Calculated properties

substitutional B on Si sites at the CoSi(001)/TiN(111) interface (B20 CoSi, N-terminated TiN), substituting for Si 1.8 Å from the interface plane, one solute atom per 1.15 nm², matched at 6:15 surface cells, rotated by 0°, TiN strained by 1.5% and -2.4% by r2SCAN (remark: not checked against measurements; an idealized interface, with no sites tried inside the TiN; r2SCAN probably overstates its magnetism; may not be fully relaxed; the host has moments that may be an artifact; the interface was relaxed in a higher electronic state) → segregation energy from substitutional solution in the CoSi bulk (negative when the solute is bound) -0.63 eV
Cu on the Co site at the coincidence interface between B20 CoSi(001) and O-terminated α-quartz SiO₂(0001), one solute atom per 1.54 nm², matched at 8:7 surface cells, rotated by 0°, SiO2 strained by 2.9% and 1.8% by PBEsol (remark: not checked against measurements; an idealized interface, with no sites tried inside the SiO2; the partner has distorted; the host has moments that may be an artifact; the interface was relaxed in a higher electronic state) → minimum segregation energy over all sites, relative to a substitutional site in bulk CoSi (negative if bound) -1.60 eV